tetragonal AlNaGe (space group P4/nmm) by DFT (PBE) => total magnetic moment per atom 0.00 μB/atom
orthorhombic CdCeCsSe3 (space group Cmcm) by r2SCAN meta-GGA => theoretical lowest direct bandgap 1.03 eV [lab value: band gap 2.4 eV (orthorhombic)]